Relaxed structures from a DFT study of C on N's site next to Mg on B's site in BN (F-43m)

They can include metastable forms, forms that only their symmetry keeps from distorting, and reference structures, such as a clean host or a free molecule. Many lattices were held, and may come from another functional. Learned potentials proposed many of the starting structures, and made any amorphous part.

A supercell with the defect (107 B, 1 C, 1 Mg and 107 N atoms, charge -1, net moment 1 μB), relaxed in HSE06:
216
Lattice="0 10.8294 0 -10.8294 0 0 0 0 10.8294" pbc="T T T"
B -7.188 0.034 0.034
B -3.61 0.001 0.002
B -0.039 0.021 0.039
B -8.991 1.836 0.034
B -5.402 1.814 0.01
B -7.211 3.622 0.01
B -3.609 3.614 0.002
B -9.023 5.415 0.002
B -5.41 5.415 0.002
B -1.808 5.412 0.001
B -3.612 7.217 0.001
B -0.007 7.207 0.006
B -9.004 8.986 0.038
B -1.817 9.018 0.006
N -9.926 0.921 0.922
N -6.278 0.91 0.941
N -2.712 0.907 0.907
N -8.115 2.746 0.941
N -4.505 2.715 0.91
N -0.904 2.712 0.904
N -9.928 4.516 0.906
N -6.309 4.519 0.91
N -2.708 4.514 0.905
N -8.118 6.312 0.907
N -4.511 6.317 0.905
N -0.908 6.31 0.908
N -9.93 8.082 0.942
N -6.312 8.12 0.904
N -2.714 8.116 0.908
N -8.103 9.928 0.922
N -4.509 9.926 0.906
N -0.942 9.924 0.942
B -9.023 0.002 1.805
B -5.4 0.005 1.82
B -1.821 0.001 1.821
B -10.826 1.812 1.811
B -7.21 1.815 1.819
B -3.608 1.808 1.808
B -9.02 3.625 1.82
B -5.411 3.613 1.81
B -1.805 3.611 1.804
B -7.216 5.416 1.809
B -3.609 5.415 1.806
B -0.001 5.412 1.807
B -9.024 7.203 1.821
B -5.413 7.22 1.805
B -1.807 7.217 1.807
B -7.212 9.028 1.811
B -3.612 9.023 1.807
B -0.007 9.018 1.817
N -8.118 0.906 2.713
N -4.505 0.905 2.717
N -0.907 0.907 2.712
N -9.928 2.716 2.715
N -6.311 2.714 2.717
N -2.708 2.711 2.708
N -8.119 4.52 2.717
N -4.51 4.514 2.71
N -0.905 4.514 2.708
N -9.928 6.308 2.716
N -6.313 6.316 2.708
N -2.709 6.316 2.708
N -8.118 8.117 2.712
N -4.511 8.119 2.708
N -0.908 8.116 2.714
N -9.928 9.925 2.709
N -6.308 9.926 2.715
N -2.716 9.926 2.716
B -7.217 0 3.612
B -3.612 0.001 3.611
B -0.002 0.001 3.609
B -9.025 1.807 3.612
B -5.413 1.806 3.614
B -1.809 1.808 3.608
B -7.218 3.611 3.614
B -3.611 3.611 3.61
B -0.002 3.614 3.609
B -9.024 5.413 3.611
B -5.413 5.414 3.611
B -1.806 5.415 3.609
B -7.216 7.216 3.608
B -3.609 7.218 3.609
B -0.001 7.217 3.612
B -9.023 9.022 3.609
B -5.41 9.022 3.609
B -1.808 9.023 3.612
N -9.93 0.905 4.509
N -6.315 0.903 4.512
N -2.717 0.905 4.504
N -8.122 2.71 4.512
N -4.514 2.709 4.514
N -0.91 2.715 4.505
N -9.929 4.519 4.505
N -6.315 4.511 4.514
N -2.71 4.514 4.51
N -8.119 6.307 4.504
N -4.51 6.314 4.51
N -0.905 6.317 4.511
N -9.928 8.118 4.508
N -6.309 8.114 4.505
N -2.708 8.119 4.511
N -8.119 9.924 4.509
N -4.506 9.925 4.505
N -0.907 9.926 4.508
B -1.82 0.004 5.4
B -7.225 1.8 5.42
B -3.615 1.806 5.413
B -0.011 1.814 5.402
B -9.03 3.62 5.404
B -5.417 3.607 5.417
B -1.81 3.613 5.411
B -7.218 5.41 5.413
B -3.611 5.414 5.413
B -0.002 5.415 5.41
B -9.02 7.204 5.399
B -5.411 7.215 5.411
B -1.805 7.22 5.413
B -10.828 9.026 5.415
B -7.211 9.014 5.402
B -3.609 9.022 5.41
B -9.026 10.828 5.417
B -5.404 10.824 5.404
N -8.128 0.897 6.316
N -4.513 0.903 6.315
N -0.941 0.91 6.278
N -9.935 2.74 6.284
N -6.32 2.704 6.32
N -2.718 2.714 6.31
N -8.121 4.512 6.315
N -4.514 4.511 6.315
N -0.91 4.519 6.309
N -9.928 6.309 6.308
N -6.311 6.307 6.31
N -2.708 6.316 6.313
N -8.115 8.083 6.278
N -4.505 8.114 6.309
N -0.904 8.12 6.312
N -9.926 9.928 6.311
N -6.284 9.919 6.284
N -2.715 9.926 6.308
B -3.612 0 7.217
B -0.034 0.034 7.188
B -9.063 1.826 7.198
B -5.42 1.8 7.224
B -1.819 1.815 7.209
B -7.225 3.604 7.224
B -3.615 3.611 7.218
B -0.011 3.622 7.21
B -9.025 5.412 7.217
B -5.413 5.41 7.218
B -1.809 5.416 7.216
B -10.827 7.213 7.212
B -7.21 7.205 7.209
B -3.608 7.216 7.216
B -8.991 8.99 7.188
B -5.402 9.014 7.21
B -1.811 9.027 7.212
B -7.198 10.791 7.198
N -10.083 1.044 7.98
N -7.98 9.771 7.98
N -6.317 0.897 8.127
N -2.713 0.906 8.118
N -8.128 2.708 8.127
N -4.513 2.71 8.121
N -0.941 2.746 8.114
N -9.93 4.515 8.119
N -6.315 4.512 8.121
N -2.717 4.52 8.119
N -8.118 6.311 8.118
N -4.505 6.307 8.119
N -0.907 6.312 8.117
N -9.926 8.102 8.103
N -6.278 8.084 8.114
N -2.712 8.117 8.117
N -4.51 9.924 8.119
N -0.922 9.928 8.103
B -1.805 0.002 9.022
B -3.612 1.807 9.024
B -0.034 1.836 8.99
B -9.026 3.608 9.026
B -5.404 3.62 9.029
B -1.82 3.625 9.02
B -7.217 5.412 9.024
B -3.611 5.413 9.024
B -0.002 5.415 9.023
B -9.023 7.219 9.022
B -5.4 7.204 9.02
B -1.821 7.203 9.023
B -7.188 8.99 8.99
B -3.61 9.023 9.023
B -0.039 8.985 9.004
Mg -9.046 10.808 9.045
B -5.417 10.828 9.026
B -7.198 1.826 9.063
N -4.51 0.905 9.93
N -0.923 0.921 9.925
N -9.926 2.714 9.926
N -6.284 2.74 9.935
N -2.715 2.716 9.928
N -8.119 4.515 9.93
N -4.506 4.519 9.929
N -0.907 4.516 9.927
N -9.928 6.315 9.928
N -6.308 6.309 9.928
N -2.717 6.308 9.928
N -8.103 8.102 9.925
N -4.509 8.118 9.927
N -0.943 8.082 9.93
N -6.311 9.928 9.926
N -2.71 9.926 9.928
N -7.98 1.044 10.082
C -10.128 9.726 10.128
B -1.811 1.812 10.826
B -10.828 3.609 10.827
B -7.212 7.213 10.826
B -5.415 9.026 10.827
